Simulation summary

When As1 Pd3 (I-4) (-1% (001) biaxial strain) is calculated with DFT (r2SCAN), the strain normal to the (001) plane is 1.504 %.
We ran DFT-PBEsol on Al3 Eu1 Ga1 (I-4m2) (-1% (001) biaxial strain) and found that its strain normal to the (001) plane is 0.850 %.
When pre-perovskite PTO (I4/m) (+0.75% (001) biaxial strain) is calculated with DFT-PBE, the strain normal to the (001) plane is -0.383 %.
When C1 Hf1 N1 Ti1 (P4/mmm) (+1% (001) biaxial strain) is calculated with DFT-PBE, the strain normal to the (001) plane is -0.430 %.
When Al1 Zr2 (I4/mcm) (-0.5% (001) biaxial strain) is calculated with DFT (r2SCAN), the strain normal to the (001) plane is 0.480 %.
We ran DFT-PBE on Hf1 N3 Ti2 (I4/mmm) (+2.25% (001) biaxial strain) and found that its strain normal to the (001) plane is -0.927 %.
When Cu2 O4 Si1 (I41/amd) (+2.4% (001) biaxial strain) is calculated with DFT-PBE, the strain normal to the (001) plane is -7.524 %.
When L10 TiGa (P4/mmm) (-1.2% biaxial strain in the (001) plane) is calculated with DFT-PBEsol (remark: doubtful), the strain normal to the (001) plane is 1.097 %.
We ran DFT-PBE on Al2 Cu1 Ni1 (P4/mmm) (+3% (001) biaxial strain) and found that its strain normal to the (001) plane is -3.848 %.
We ran DFT-PBEsol on GeSi2O6 (C2) (+1% biaxial strain in the (001) plane) and found that its strain normal to the (001) plane is -0.380 %.
We ran DFT-PBE on Br10 Cd1 Cs6 Zn1 (I-42m) (+1% (001) biaxial strain) and found that its strain normal to the (001) plane is -1.019 %.
We ran DFT-PBEsol on Al1 C1 N1 Zr1 (P4/mmm) (+0.75% (001) biaxial strain) and found that its strain normal to the (001) plane is -0.520 %.
When KLaSn2O6 (P4/mmm) (+1.6% biaxial strain in the (001) plane) is calculated with DFT (r2SCAN), the strain normal to the (001) plane is -0.921 %.
When Co1 Ta2 (I4/mcm) (-2% (001) biaxial strain) is calculated with DFT-PBE, the strain normal to the (001) plane is 1.588 %.
We ran DFT-PBEsol on Pb4SnSe5 (I4/mmm) (+1.6% biaxial strain in the (001) plane) and found that its strain normal to the (001) plane is -0.250 %.
When InGa2As3 (I-4m2) (-1.6% biaxial strain in the (001) plane) is calculated with DFT-PBEsol, the strain normal to the (001) plane is 1.497 %.
We ran DFT-PBEsol on chalcopyrite copper gallium selenide (+1.6% (001) biaxial strain) and found that its strain normal to the (001) plane is -1.966 %.
We ran DFT-PBEsol on Cu1 Fe2 O6 Sr3 (P4/mmm) (+0.8% (001) biaxial strain) and found that its strain normal to the (001) plane is -0.718 %.
When tetragonal zinc difluoride (+2.4% (001) biaxial strain) is calculated with DFT-PBE, the strain normal to the (001) plane is -1.970 %.
We ran DFT-PBEsol on α-cristobalite-like CO2 (P41212) (-2.4% biaxial strain in the (001) plane) and found that its strain normal to the (001) plane is 1.461 %.
We ran DFT-PBEsol on ScPb2NbO6 (Amm2) (+2% biaxial strain in the (001) plane) and found that its strain normal to the (001) plane is -1.508 %.
When Sr3HfSnO7 (I4mm) (+1.5% biaxial strain in the (001) plane) is calculated with DFT-PBEsol, the strain normal to the (001) plane is -0.856 %.
We ran DFT-PBE on HfZr3O8 (I-42m) (-1.2% biaxial strain in the (001) plane) and found that its strain normal to the (001) plane is 0.555 %.
We ran DFT-PBE on Al2 In1 N4 Sc1 (I-4) (+1% (001) biaxial strain) and found that its strain normal to the (001) plane is -1.395 %.
When Ge4 Ni4 Pd3 Si1 (I4mm) (+1% (001) biaxial strain) is calculated with DFT (r2SCAN), the strain normal to the (001) plane is -0.836 %.
We ran DFT-PBEsol on chalcopyrite In0.5Ga0.5P (I-42d) (+3% (001) biaxial strain) and found that its strain normal to the (001) plane is -3.172 %.
We ran DFT-PBEsol on ordered Ni3Ga0.5Al0.5 (P4/mmm) (-2% (001) biaxial strain) and found that its strain normal to the (001) plane is 2.518 %.
We ran DFT (r2SCAN) on O4 Ti1 W1 (I-4m2) (+1.5% (001) biaxial strain) and found that its strain normal to the (001) plane is -0.555 %.
We ran DFT-PBE on L10 PtZn (-2% (001) biaxial strain) and found that its strain normal to the (001) plane is 2.771 %.
We ran DFT (r2SCAN) on Ge4 Pb1 Si2 Sn1 (I-4) (-2% (001) biaxial strain) and found that its strain normal to the (001) plane is 1.584 %.
We ran DFT (r2SCAN) on MgCr2O4 (I41/amd) (+2% biaxial strain in the (001) plane) and found that its strain normal to the (001) plane is -2.745 %.
We ran DFT-PBE on rutile TiO2 (P42/mnm) (+1.5% biaxial strain in the (001) plane) and found that its strain normal to the (001) plane is -0.861 %.